With GGA-PBE, we obtain for the (11-20) As1 Ga2 P1 surface (space group No. 156) (d_slab = 5.9 Å) (remark: doubtful: it includes the strain energy of another functional's geometry) a surface formation energy of 0.58 J/m². Calculations on the (100) surface of HfSiO (space group P4/nmm) (4.9 Å film) with GGA-PBE yield a surface formation energy of 1.38 J/m².